Calculated properties

We ran Boltzmann transport with scattering in proportion to the density of states (r2SCAN's bands fitted to HSE06's, with spin-orbit coupling) on Na₆WP₄ (P6₃mc, #186) (temperature: 600, bands: hse06, doping: 19) and found that its thermoelectric power for 10¹⁹ electrons/cm³ at 600 K in the DOS scattering model is -473 μV K⁻¹ and its Seebeck coefficient at 600 K and a hole concentration of 10¹⁹ cm⁻³ (scattering rate proportional to the DOS) is 551 μV K⁻¹.
When Cu₂CdGeTe₂Se₂ (Fmm2, #42) (temperature: 600, bands: hse06, doping: 19) is calculated with Boltzmann transport with scattering in proportion to the density of states (r2SCAN's bands fitted to HSE06's, with spin-orbit coupling), the thermoelectric power for 10¹⁹ electrons/cm³ at 600 K in the DOS scattering model is -168 μV K⁻¹ and the Seebeck coefficient at 600 K and a hole concentration of 10¹⁹ cm⁻³ (scattering rate proportional to the DOS) is 227 μV K⁻¹.
We ran Boltzmann transport with scattering in proportion to the density of states (r2SCAN's bands fitted to HSE06's, with spin-orbit coupling) on K₂ThS₃ (C2/m, #12) (temperature: 600, bands: hse06, doping: 19) and found that its thermoelectric power for 10¹⁹ electrons/cm³ at 600 K in the DOS scattering model is -352 μV K⁻¹ and its Seebeck coefficient at 600 K and a hole concentration of 10¹⁹ cm⁻³ (scattering rate proportional to the DOS) is 586 μV K⁻¹.
When Zn₂Sn₂Sb₃P (C2, #5) (temperature: 600, bands: hse06, doping: 19) is calculated with Boltzmann transport with scattering in proportion to the density of states (r2SCAN's bands fitted to HSE06's, with spin-orbit coupling), the thermoelectric power for 10¹⁹ electrons/cm³ at 600 K in the DOS scattering model is -76 μV K⁻¹ and the Seebeck coefficient at 600 K and a hole concentration of 10¹⁹ cm⁻³ (scattering rate proportional to the DOS) is 161 μV K⁻¹.
When Ag₂InGaS₄ (I-4, #82) (temperature: 600, bands: hse06, doping: 19) is calculated with Boltzmann transport with scattering in proportion to the density of states (r2SCAN's bands fitted to HSE06's, with spin-orbit coupling), the thermoelectric power for 10¹⁹ electrons/cm³ at 600 K in the DOS scattering model is -132 μV K⁻¹ and the Seebeck coefficient at 600 K and a hole concentration of 10¹⁹ cm⁻³ (scattering rate proportional to the DOS) is 373 μV K⁻¹.
When beta-iron disilicide (temperature: 600, bands: hse06, doping: 19) is calculated with Boltzmann transport with scattering in proportion to the density of states (r2SCAN's bands fitted to HSE06's, with spin-orbit coupling), the thermoelectric power for 10¹⁹ electrons/cm³ at 600 K in the DOS scattering model is -609 μV K⁻¹ and the Seebeck coefficient at 600 K and a hole concentration of 10¹⁹ cm⁻³ (scattering rate proportional to the DOS) is 214 μV K⁻¹.